First-principles data

compound & symmetry & system & theory & remark & result \\
\hline
Hf2HgN & #194 & - & LDA+SOC & doubtful: it includes the strain energy of another functional's geometry & E_form -1.3 eV/atom \\
Fe2CoPdNi4 & P4/mmm & 1 + 1 superlattice & WC & - & DOS within ~0.4 eV of EF 0.838 states/eV per atom; spin polarisation in the vicinity of the Fermi level -55.25 %; max. atomic spin moment ms 2.855 Bohr magnetons \\